cubic Ru3Ge (space group Fm-3m), on the lattice of Fe3Ge | MACE-MPA-0 (machine-learned potential) | elastic modulus C11 478.7 GPa | elastic modulus C12 495.9 GPa | elastic modulus C44 178.8 GPa
orthorhombic Ga2SiO5 (space group Cmcm) | r2SCAN meta-GGA | formation energy -2.34 eV atom⁻¹
trigonal Sc4Sb2SiP (space group P-3m1) | MACE-MPA-0 (machine-learned potential) | bulk modulus B 72 GPa
rhombohedral Cs3K2AgSb2 (space group R-3m), -3.6% biaxial strain in the (10-10) plane | sX-LDA | calculated band-gap energy 1.20 eV